We ran rev-vdW-DF2 on the reaction SiH3CH3* → CH3* + SiH3* on Ni/Si-terminated NiSi(111) precovered with 1.9 dmap per nm² (1.54 nm² cell, dmap: 1-dimethylamino-2-propoxide) (remark: the layer has a lower arrangement that the search missed; a lower path, on which other bonds change too, may exist) and found that its dTS(C-Si), breaking bond is 2.17 Å, its magnitude of the imaginary frequency at the transition state in the rigid-slab approximation is 580 cm-1, its net atomic Bader charges summed over the adsorbate in the transition state is -0.34 e and its change in forward activation energy on including zero-point energy is -0.07 eV.